rev-vdW-DF2 predicts that Zr(C2H5)F3_ads + H_ads → ZrF3_ads + C2H6_ads on the Al-terminated D023-ZrAl3(110) surface (remark: the saddle is only one stage's, and another may be higher; DFT didn't follow the whole path) has a Zr-C bond length in the transition state (breaking bond) of 2.39 Å, a length of the forming C-H bond in the transition state of 1.47 Å, a ν_imag of the transition state (magnitude, slab frozen) of 981 cm^-1, a Q_ads^TS (Bader, net) of -1.46 e and a ZPE difference between transition state and initial state of 0.01 eV.